{"compound": "(100)-oriented Sr2HfSnO6 surface", "space_group": "I4/m", "system": "film 5.7 angstroms in thickness", "method": "DFT-PBEsol", "VBM depth below vacuum [eV]": 5.44}
{"compound": "ordered BiSbTe0.5Se2.5", "system": "two-dimensional structure", "method": "DFT-HSE06", "VBM depth below vacuum [eV]": 6.00}